Simulation summary

Calculations on SiH2Cl2* dissociation to SiH2Cl* + Cl* on the Si-terminated (011) surface of MnP-type RhSi, axes ordered b < a < c, with a precoverage of 12.6 Si per nm² (lateral cell area: 1.58 nm²) with r²SCAN+rVV10//rev-vdW-DF2 (remark: the same calculation in rev-vdW-DF2 missed its lab check on clean surfaces' barriers; the surface itself rearranges; the search may have missed a lower arrangement of the layer) yield an Ea,rev (from separately adsorbed products) of 1.45 eV.

Calculations on the elementary step AlH(CH3)2* → AlH(CH3)* + CH3* on RhAl(110) (Al/Rh termination) precovered with 3.0 PF3 per nm² (lateral cell area: 1.01 nm²) with r²SCAN+rVV10//rev-vdW-DF2 (remark: the same calculation in rev-vdW-DF2 missed its lab check on clean surfaces' barriers; a bond is so stretched that an adsorbate may be little more than its pieces; the layer rearranges into a higher form than its reference, and a lower one may exist) yield an Ea,rev (from separately adsorbed products) of 0.67 eV.

With r²SCAN+rVV10//rev-vdW-DF2, we obtain for the Langmuir–Hinshelwood step Si2H6* + Br* → SiH3SiH2* + HBr* on Br-precovered (6.5 Br per nm²), Si-terminated NbSi2(10-12) (lateral cell area: 1.53 nm²) (remark: the same calculation in rev-vdW-DF2 missed its lab check on clean surfaces' barriers; the surface itself rearranges; the layer rearranges into a higher form than its reference, and a lower one may exist; an adsorbed state may be short-lived; the barrier may be too high, as the path starts above the reactants' lowest state) an Ea,rev (from separately adsorbed products) of 2.02 eV.

With rev-vdW-DF2, we obtain for the surface reaction SiHCl3* → SiHCl2* + Cl* on the (110) face of CsCl-type RuSi with mixed Ru–Si termination and 6.2 preadsorbed CO per nm² (lateral cell area: 0.97 nm²) (remark: this method missed its lab check on clean surfaces' barriers; the surface itself rearranges; DFT didn't follow the whole path) an Ea,rev (from separately adsorbed products) of 1.90 eV.

Calculations on CH3CH2OH* dissociation into CH3CH2O* + H* on the Ru(0001) surface at an acac coverage of 2.5 nm⁻² (1.59 nm² cell, acac: acetylacetonate) with optB88-vdW//rev-vdW-DF2 (remark: the same calculation in rev-vdW-DF2 missed its lab check on clean surfaces' barriers; an adsorbed state may be short-lived; the barrier may be too high, as the path starts above the reactants' lowest state) yield an Ea,rev (from separately adsorbed products) of 1.36 eV.

With RPBE//rev-vdW-DF2, we obtain for adsorbed SiH3Cl → adsorbed SiH3 + adsorbed Cl on Co/Si-terminated CoSi(100) bearing 1.3 iPr-amd ligands per nm² (1.56 nm² cell, iPr-amd: N,N'-diisopropylacetamidinate) (remark: the barrier may be too high, as the path starts above the reactants' lowest state) an Ea,rev (from separately adsorbed products) of 0.99 eV and an energy of the activated complex relative to the reactant in the gas phase of 0.28 eV.

Calculations on SiH2I2* → SiH2I* + I* on Cl-precovered, Si-terminated Mo3Si(110) (8.9 Cl/nm²) (lateral cell area: 1.35 nm²) with optB88-vdW//rev-vdW-DF2 (remark: the same calculation in rev-vdW-DF2 missed its lab check on clean surfaces' barriers; the layer rearranges into a higher form than its reference, and a lower one may exist) yield an Ea,rev (from separately adsorbed products) of 1.47 eV and an energy of the activated complex relative to the reactant in the gas phase of 2.68 eV.

Calculations on the dissociation of adsorbed SiH2Cl2 into adsorbed SiHCl2 and H on Ni/Si-terminated NiSi(111) with 6.9 preadsorbed Cl atoms per nm² (lateral cell area: 1.16 nm²) with r²SCAN+rVV10//rev-vdW-DF2 (remark: the same calculation in rev-vdW-DF2 missed its lab check on clean surfaces' barriers; the layer rearranges into a higher form than its reference, and a lower one may exist) yield an Ea,rev (from separately adsorbed products) of 0.69 eV.

Calculations on the reaction AlH(CH3)2* → Al(CH3)2* + H* on Al-terminated θ-CuAl2(001) precovered with 2.2 dmap per nm² (1.83 nm² cell, dmap: 1-dimethylamino-2-propoxide) with RPBE//rev-vdW-DF2 (remark: the surface itself rearranges; the top lies below the separated reactants or products) yield an Ea,rev (from separately adsorbed products) of -0.11 eV and an energy of the activated complex relative to the reactant in the gas phase of -0.01 eV.

Calculations on NH3* dissociation into NH2* + H* on the Mo(110) surface at an acac coverage of 2.3 nm⁻² (1.75 nm² cell, acac: acetylacetonate) with RPBE//rev-vdW-DF2 (remark: the layer rearranges into a lower form than its reference; the layer has a lower arrangement that the search missed) yield an Ea,rev (from separately adsorbed products) of 1.38 eV.

Calculations on HCN(ad) → CH(ad) + N(ad) on Al/Co-terminated CoAl(110) precovered with 14.3 × 10¹⁴ Al atoms/cm² (lateral cell area: 0.91 nm²) with RPBE//rev-vdW-DF2 (remark: the surface itself rearranges) yield an Ea,rev (from separately adsorbed products) of 2.34 eV.

Calculations on the reaction Ti(N(CH3)2)2Cl2* → Ti(N(CH3)2)2Cl* + Cl* on Al-terminated Al3Ti(110) precovered with 8.6 C per nm² (1.4 nm² cell) with optB88-vdW//rev-vdW-DF2 (remark: the same calculation in rev-vdW-DF2 missed its lab check on clean surfaces' barriers; the surface itself rearranges; the layer rearranges into a higher form than its reference, and a lower one may exist; an adsorbed state may be short-lived; the layer rearranges into a lower form than its reference; the layer has a lower arrangement that the search missed; the barrier may be too high, as the path starts above the reactants' lowest state; counts from the reactant's rearranged layer; may include a further rebuilding of the surface; the barrier may be too low, as DFT didn't follow the whole path) yield an Ea,rev (from separately adsorbed products) of 1.32 eV.

With RPBE//rev-vdW-DF2, we obtain for SiHCl3* dissociation to SiHCl2* and Cl* on CH3CH(CH3)O-precovered (4.4 nm⁻²), Si-terminated C54-TiSi2(111) (lateral cell area: 1.36 nm²) (remark: the surface itself rearranges; the layer rearranges into a higher form than its reference, and a lower one may exist; an adsorbed state may be short-lived; the layer has a lower arrangement that the search missed; counts from the reactant's rearranged layer; the search may have missed a lower arrangement of the layer; the barrier may be too low, as DFT didn't follow the whole path; a lower path may have been missed) an Ea,rev (from separately adsorbed products) of 0.48 eV.

With rev-vdW-DF2, we obtain for the reaction NH3* → NH2* + H* on Ir(211) precovered with 9.1 NH per nm² (1.09 nm² cell) (remark: this method missed its lab check on clean surfaces' barriers; the layer rearranges into a higher form than its reference, and a lower one may exist) an Ea,rev (from separately adsorbed products) of 0.96 eV.

With optB88-vdW//rev-vdW-DF2, we obtain for the surface reaction AlH(CH3)2* → Al(CH3)2* + H* on aluminum-terminated RuAl(100) precovered with 11.2 CO/nm² (lateral cell area: 1.07 nm²) (remark: the same calculation in rev-vdW-DF2 missed its lab check on clean surfaces' barriers; the layer rearranges into a higher form than its reference, and a lower one may exist; an adsorbed state may be short-lived; the surface itself rearranges) an Ea,rev (from separately adsorbed products) of 1.04 eV.

With rev-vdW-DF2, we obtain for the reaction Si2H6* + Cl* → SiH3SiH2* + HCl* on Ni-terminated δ-Ni2Si(100) (axes b < a < c) precovered with 5.7 Cl per nm² (1.05 nm² cell) (remark: this method missed its lab check on clean surfaces' barriers; an adsorbed state may be short-lived; the layer rearranges into a higher form than its reference, and a lower one may exist; an adsorbate has partly split) an Ea,rev (from separately adsorbed products) of 1.55 eV.